Calculated properties

* hydroxylated (-111) surface of monoclinic HfO$_{2}$ with 2.3 terminal and 2.3 bridging OH groups per nm², surface Hf atom (bonded to 6 O, and to S of the adsorbate; 1.6 Å below the adsorbate-free surface's top heavy atom) beside intact adsorbed thiophene, areal coverage of 0.76 per square nanometer: r2SCAN ΔSCF on r2SCAN+rVV10 geometries (remark: its lab check passed, but had no case like this; less sure for a transition metal in a compound) hafnium 4f7/2 core-electron binding energy shift (ΔCEBE) from the same level in the substrate 0.20 eV, initial-state contribution to the Hf 4f7/2 core-level shift relative to the substrate peak 0.18 eV, final-state term of ΔE$_{B}$(Hf 4f7/2) relative to the substrate peak 0.02 eV